Formula; System; Functional; Remark; Lattice constant [Å]; Change in the electrostatic potential jump, upper minus lower vacuum [mV]; Switchable 2D polarisation (half the magnitude of the change in vertical dipole per unit area) [pC/m]; Eb for sliding from AbC AbC stacking [meV per unit cell]; Areal sliding energy barrier out of AbC AbC stacking [meV/Å^2]; Interlayer slip barrier from AbC BcA stacking [meV per unit cell]
HfSSe/HfS2 heterobilayer (HfSSe on top, ordered S-Hf-Se from the bottom) under interlayer sliding from AbC AbC to AbC BcA stacking; stacking order: bottom → top, anions: uppercase, in-plane lattices: strained to match; DFT-LDA; not checked against measurements; 3.591; -7.0; 0.031; 36.77; 3.293; 0.86